Calculated properties

Compound & Space group & Method & Result & observed \\
\hline
hexagonal BaTiSe3 & - & PBE & crystallographic density Dx 5.33 g/cm³; energy relative to competing phases 11 meV per atom; cohesive energy (E_coh) 4.52 eV atom⁻¹; N(EF) 0.303 per eV per atom & - \\
CsGa3As2S2 & I-4m2 & r2SCAN+rVV10 & crystallographic density Dx 4.74 g/cm³; cohesive energy (E_coh) 3.56 eV atom⁻¹ & - \\
Zr3Te & I-4 & r2SCAN & crystallographic density Dx 7.25 g/cm³; energy relative to competing phases -22 meV per atom; cohesive energy (E_coh) 5.41 eV atom⁻¹; N(EF) 0.70 per eV per atom & - \\
Lu2Sc3O7 & C2/m & PBE & crystallographic density Dx 7.01 g/cm³; energy relative to competing phases 45 meV per atom; cohesive energy (E_coh) 6.94 eV atom⁻¹; N(EF) 0.11 per eV per atom & - \\
CaCuN & P4/mmm & r2SCAN & crystallographic density Dx 4.26 g/cm³; cohesive energy (E_coh) 4.16 eV atom⁻¹; N(EF) 0.151 per eV per atom & - \\
ScSI & P3m1 & PBE & crystallographic density Dx 3.56 g/cm³; energy relative to competing phases 50 meV per atom; cohesive energy (E_coh) 4.42 eV atom⁻¹ & - \\
La2GaGe2 & Cmcm & PBE & crystallographic density Dx 6.52 g/cm³; energy relative to competing phases 31 meV per atom; cohesive energy (E_coh) 4.48 eV atom⁻¹; N(EF) 0.57 per eV per atom & - \\
Mg2NBr & R-3m & r2SCAN+rVV10 & crystallographic density Dx 3.92 g/cm³; energy relative to competing phases 61 meV per atom; cohesive energy (E_coh) 3.66 eV atom⁻¹ & - \\
LiAl(CN2)2 & Pnnm & r2SCAN & crystallographic density Dx 2.41 g/cm³; energy relative to competing phases 16 meV per atom; cohesive energy (E_coh) 5.58 eV atom⁻¹ & - \\
SrEuMgWO6 & F-43m & r2SCAN & crystallographic density Dx 7.34 g/cm³; energy relative to competing phases 16 meV per atom; cohesive energy (E_coh) 6.07 eV atom⁻¹ & - \\
Be4B & P4/nmm & r2SCAN & crystallographic density Dx 1.98 g/cm³; cohesive energy (E_coh) 4.29 eV atom⁻¹; N(EF) 0.087 per eV per atom & density = 1.94 g/cm³ (tetragonal, theoretical density) \\
Fe3GaN4 & I-42m & r2SCAN & crystallographic density Dx 5.43 g/cm³; cohesive energy (E_coh) 4.71 eV atom⁻¹ & - \\
Li2ErYTe4 & R-3m & rev-vdW-DF2 & crystallographic density Dx 5.79 g/cm³ & - \\
Sr2RhSbO6 & P21/c & r2SCAN+rVV10 & crystallographic density Dx 6.60 g/cm³; energy relative to competing phases 13 meV per atom; cohesive energy (E_coh) 5.17 eV atom⁻¹ & - \\
Co3FeS8 & R-3 & r2SCAN & crystallographic density Dx 4.89 g/cm³; energy relative to competing phases 12 meV per atom; cohesive energy (E_coh) 4.00 eV atom⁻¹; N(EF) 0.30 per eV per atom & - \\
SrNi6 & P-31m & PBEsol & crystallographic density Dx 6.75 g/cm³; N(EF) 1.57 per eV per atom & - \\